DFT results

At the r2SCAN on HSE06 geometries level, Niᵢ in monoclinic hafnium dioxide (charge -1, spin 1/2, about C1 symmetry, nucleus: O with 1 Ni at 1.99 Å and 3 Hf at 2.12 to 2.16 Å, 1.99 Å from the atom with the most spin) (remark: this charge is never the stable one) shows a quadrupole coupling eQVzz/h of ¹⁷O of -1.88 MHz and a net spin on the atom (in its Voronoi cell) of 0.003 electrons.
According to DD-PBE0 on HSE06 geometries, Oᵢ in monoclinic zirconium oxide (charge -1, spin 1/2, about C1 symmetry, nucleus: O with 3 Zr at 2.05 to 2.16 Å, 2.52 Å from the atom with the most spin) (remark: this charge is never the stable one; the sign means little, as η is near 1) has a quadrupole coupling eQVzz/h of ¹⁷O of 0.86 MHz.
At the r2SCAN on HSE06 geometries level, Mn_{Ga} in β-gallia (charge +1, spin 3/2, on the Ga site with 6 O at a mean 2.00 Å, about Cs symmetry, nucleus: O with 2 Ga at 1.87 to 2.00 Å and 1 Mn at 1.88 Å, 1.88 Å from the atom with the most spin, mean of 2 alike) shows a quadrupole coupling eQVzz/h of ¹⁷O of 5.61 MHz and a net spin on the atom (in its Voronoi cell) of 0.034 electrons.
At the r2SCAN on HSE06 geometries level, P_{O} in alpha-quartz silicon(IV) oxide [P3₂21] (charge 0, spin 1/2, about C1 symmetry, nucleus: O with 2 Si at 1.61 Å, 2.97 Å from the atom with the most spin) shows a quadrupole coupling eQVzz/h of ¹⁷O of -5.34 MHz and a net spin on the atom (in its Voronoi cell) of 0.020 electrons.
According to HSE06, Ga_{Al} in corundum (aluminium oxide) (charge -1, spin 1/2, about C3 symmetry, nucleus: O with 4 Al at 1.82 to 2.03 Å, 4.2 Å from the atom with the most spin, mean of 3 alike) (remark: this charge is never the stable one; the sign means little, as η is near 1) has a quadrupole coupling eQVzz/h of ¹⁷O of 2.17 MHz and a field-gradient asymmetry η of 0.92.
At the r2SCAN on HSE06 geometries level, interstitial H next to interstitial H in MgO [Fm-3m] (charge -1, spin 1/2, about D2h symmetry, nucleus: O with 6 Mg at 2.05 to 2.19 Å and 1 H at 2.21 Å, 2.21 Å from the atom with the most spin, mean of 4 alike) (remark: this charge is never the stable one) shows a quadrupole coupling eQVzz/h of ¹⁷O of 0.62 MHz and a net spin on the atom (in its Voronoi cell) of 0.048 electrons.
According to r2SCAN on HSE06 geometries, Ca_{In} in bixbyite indium sesquioxide [Ia3̄] (charge 0, spin 1/2, on the In site with 6 O at a mean 2.18 Å, about C1 symmetry, nucleus: O with 2 In at 2.16 to 2.23 Å and 1 Ca at 2.42 Å, with the most spin) (remark: a lower, rearranged state exists) has a quadrupole coupling eQVzz/h of ¹⁷O of -11.0 MHz and a net spin on the atom (in its Voronoi cell) of 0.642 electrons.
At the r2SCAN on HSE06 geometries level, interstitial F next to interstitial F in InGaZnO4 [P2/m] (Ga and Zn ordered in rows, charge -1, spin 1/2, about Cs symmetry, nucleus: O with 1 Ga at 1.97 Å and 3 In at 2.15 to 2.24 Å, 2.48 Å from the atom with the most spin, mean of 2 alike) (remark: this charge is never the stable one) shows a quadrupole coupling eQVzz/h of ¹⁷O of -1.15 MHz and a net spin on the atom (in its Voronoi cell) of 0.044 electrons.
At the r2SCAN on HSE06 geometries level, the Vac_{Zn}–Vac_{O} center in wurtzite zinc monoxide [P6₃mc] (charge +1, spin 1/2, about C1 symmetry, nucleus: O with 4 Zn at 1.95 to 1.98 Å, 3.02 Å from the atom with the most spin) shows a quadrupole coupling eQVzz/h of ¹⁷O of -0.61 MHz and a net spin on the atom (in its Voronoi cell) of 0.043 electrons.
According to r2SCAN on HSE06 geometries, N on O's site in Si2N2O [Cmc21] (charge 0, spin 1/2, about Cs symmetry, nucleus: O with 2 Si at 1.62 Å, 5.19 Å from the atom with the most spin, mean of 2 alike) has a quadrupole coupling eQVzz/h of ¹⁷O of -5.06 MHz and a net spin on the atom (in its Voronoi cell) of 0.003 electrons.
At the r2SCAN on HSE06 geometries level, Vac_{O} in zircon-type hafnium(IV) silicate (charge +1, spin 1/2, about Cs symmetry, nucleus: O with 1 Si at 1.66 Å and 2 Hf at 2.14 to 2.26 Å, 3.88 Å from the atom with the most spin) (remark: this charge is never the stable one; the sign means little, as η is near 1) shows a quadrupole coupling eQVzz/h of ¹⁷O of 3.56 MHz.
According to r2SCAN on HSE06 geometries, the Vac_{Si}–O_{C} center in 4H-carborundum (4H polytype, charge +1, spin 3/2, on the hexagonal site of C and the quasi-cubic site of Si, about Cs symmetry, nucleus: O with 3 Si at 1.84 Å, part of the defect, 3.52 Å from the atom with the most spin) (remark: a state with opposed spins is lower; not HSE06's ground state) has a quadrupole coupling eQVzz/h of ¹⁷O of 6.25 MHz and a net spin on the atom (in its Voronoi cell) of 0.021 electrons.